Simulation summary

Formula; Space group; Functional; Result
VWMo; I4mm, #107; r2SCAN; "optical reflectivity R at 450 nm 59 %; optical reflectivity R at 550 nm 56 %; optical reflectivity R at 633 nm 58 %; optical reflectivity R at 650 nm 59 %"
Mo4Co3; P6/mmm, #191; r2SCAN; "optical absorption per unit volume of a small spherical particle in water between 400 and 700 nm 10 μm²/μm³; optical absorption per unit volume of a small spherical particle in water between 700 and 1350 nm 2.8 μm²/μm³"
ScMg2In; Cmcm, #63; r2SCAN; "CIELAB lightness 80; color coordinate a* 0.00; CIE 1976 b* coordinate 5; chroma in the CIE L*a*b* colour space 5"
Zr2Pd2AlBi; I-42d, #122; r2SCAN; "calculated Eg^dir 0.61 eV; calculated E_gap with SO coupling 0.58 eV"